DFT results

formula & space group & functional & density of states within about 0.4 eV of the Fermi energy [states/eV per atom] \\
\hline
Re4S2SeTe5 & P3m1 & DFT (r2SCAN) & 0.763 \\